Calculated properties

Crystal; System; Theory; Remark; Result
clean (0001) surface of β-Si3N4; "surface N atom (bonded to 2 Si, and to C of the adsorbate; 0.3 Å below the adsorbate-free surface's top heavy atom) beside reacted dicobalt hexacarbonyl tert-butylacetylene (split into C12H9Co2O6 (on N and Si) and H (on N)), coverage 0.67 per nm²"; r²SCAN on r²SCAN+rVV10 geometries; "the surface is metastable, as it has a lower form; other products may be lower"; "ground-state Bader charge of N -1.92 e; Bader atomic charge q(N) in the core-hole final state, hole charge counted -1.55 e"
16-formula-unit anatase TiO2 cell containing 1 substitutional In_Ti and 1 interstitial Li_i; lowest arrangement found, stress-free; PBEsol; "the same calculation in r2SCAN+rVV10 missed its lab check; the rutile cell can't hold a distortion that may lower it; these methods wrongly put other TiO2 phases below rutile"; E − E_rutile -57.3 meV per formula unit
SiH2I2* → SiH2I* + I* elementary reaction on Si-terminated IrSi ((011) facet, axes b < a < c) with an Ir precoverage of 19.1 per nm²; 1.57 nm² cell; optB88-vdW//rev-vdW-DF2; "not checked against measurements; it may split as it lands; the surface itself rearranges; an adsorbed state may be short-lived"; reaction energy with each species adsorbed separately -1.80 eV
amorphous oxide of In and Zn in the atomic ratio 1:3; "O atom (bonded to 1 In and 3 Zn; 3.80 Å from the defect) at an O vacancy holding two H (charge +2; as one H on metal and a hydroxyl; the missing O was bonded to 3 In and 1 Zn; nearest metals Zn at 1.7 Å, In at 2.0 Å, In at 2.6 Å, In at 3.0 Å and In at 3.6 Å)"; r2SCAN; "not checked against measurements; a learned potential made the glass; without the cell's charged background, about 0.2 eV higher per unit of positive charge; with the core hole its sign may differ"; "initial-state O 1s core-level shift (CLS) from the mean O binding energy in the defect-free film 0.32 eV; initial-state O 1s core-level binding energy shift relative to the same atom in the defect-free structure -0.10 eV"
Zr segregated at the Σ7 (321)[-111] symmetric tilt grain boundary in fcc Cu; substituting for Cu 1.8 Å from the boundary plane, one solute atom per 0.96 nm²; r2SCAN; this method missed its lab check; E_seg relative to a substitutional site in bulk Cu (negative if bound) -0.76 eV
(-111)-oriented monoclinic ZrO2 after surface hydroxylation (4.5 × 10¹⁴ OH/cm² in bridging sites); "surface O atom (bonded to Zr, and to Ta of the adsorbate; 0.3 Å above the adsorbate-free surface's top heavy atom) beside the adsorbed product of the step O-H* + TaCl5 → O-TaCl4* + HCl, coverage 0.75 per nm²"; r²SCAN+rVV10; the product may have lower forms; "d(O–Zr) 2.22 Å; distance from surface O to the bonded Ta atom of the adsorbate 1.80 Å"
wz-GaN:Sr,Si with 8.33% Sr and 8.33% Si as percentages of all cation sites; stress-free, one quasi-random Ga40Sr4Si4N48 cell; HSE06 on r²SCAN+rVV10 geometries; this method missed its lab check; calculated E_g (counting any defect levels) 2.66 eV
a single C adatom on Ir(110); -; PBEsol; not checked against measurements; adsorption energy relative to the free atom (negative = bound) -8.052 eV
CH3OH* → CH3O* + H* on acac-precovered Mo(321) (1.8 acac/nm²); 1.67 nm² cell, acac: acetylacetonate; harmonic transition-state theory on rev-vdW-DF2; "this method missed its lab check on clean surfaces' barriers; the layer has a lower arrangement that the search missed; any barrier to entering the layer is left out"; log10(s_r) at 300 °C, with s_r the reactive sticking coefficient without blocking by the layer 0.0
thermal ALD of Mo2N on Mo/N-terminated β-Mo2N(001) from Mo(N(CH3)2)4, then N2H4; doses: 10 Pa for 2 s then 100 Pa for 10 s, with 5 s purges; a mean-field microkinetic model on rev-vdW-DF2 (worse than guessing on published processes); "this model missed its lab check; the model lacks some of a nitride's states, so a lack of growth may be false; the model has no sink for the precursor's carbon, so any that stays limits growth; saturation is unsure, as dense layers rebuild the surface; self-limited growth, off the film's composition, with solid C favoured"; "net per-cycle Mo growth at 200 °C 0.20 atoms/nm²; net per-cycle N growth at 200 °C 0.20 atoms/nm²; net per-cycle Mo growth at 300 °C 0.52 atoms/nm²; net per-cycle N growth at 300 °C 0.52 atoms/nm²"
O DB back-bonded to one Si near SiO2/Si(111), structure model 2; 0.7 Å into the amorphous SiO2 from interface 2, total charge 0, reaction: O-H → bare O + H in a nearby bond; r²SCAN + transition-state theory with a kT/h prefactor; "one path at one site in one model; not checked against measurements"; "log₁₀ of the forward reaction rate (s⁻¹) including zero-point energy at 125 °C -19.5; log₁₀ of the forward reaction rate (s⁻¹) including zero-point energy at 400 °C -6.0; log10 of the ZPE-corrected reverse rate constant in s⁻¹ at 125 °C 4.1; log10 of the ZPE-corrected reverse rate constant in s⁻¹ at 400 °C 7.9"
amorphous mixed oxide of indium, gallium and zinc in the atomic proportions 1:2:1; "O atom (bonded to 2 In and 2 Ga; 2.42 Å from the defect) at an O vacancy (charge +2; the missing O was bonded to 2 Ga and 2 Zn; nearest metals Ga at 2.1 Å, Zn at 2.2 Å, Zn at 2.5 Å, Ga at 2.6 Å and Ga at 3.4 Å)"; LAK on r²SCAN geometries; "such values missed their lab check; a learned potential made the glass"; ¹⁷O quadrupolar coupling constant C_Q -3.33 MHz